- an O vacancy near the interface of amorphous HfO2 on amorphous InGaZn4O7, 1.8 Å into the amorphous HfO2 from interface 1: HISS (remark: one site in one model; shallow levels aren't counted; the defect moves or rebonds away from this site; a lower structure may be missing) stable charge across the gap of amorphous InGaZn4O7 2 e
- missing O atom with F added, near the boundary of amorphous Al$_{2}$O$_{3}$ on amorphous InGaZn$_{4}$O$_{7}$, 0.2 Å into the amorphous InGaZn4O7 from interface 2: r2SCAN (remark: one site in one model; shallow levels aren't counted; includes a wider rearrangement of the stack) stable charge across the gap of amorphous InGaZn4O7 1 e